Within PET-OMat-S (machine-learned potential), Pb2ZrTiO6 (P4mm) (-1.2% biaxial strain in the (001) plane) is found to have an energy relative to the unstrained cell of 0.729 meV/atom and a mean in-plane stress, positive in tension of -0.645 GPa.
Within GFN1-xTB (tight binding), a sheet of W2MoS3Se3 (+2.4% uniaxial strain in its plane, at right angles to a shortest lattice vector) is found to have an energy relative to the unstrained cell of 5.096 meV/atom and a uniaxial stress, positive in tension of 2.161 N/m.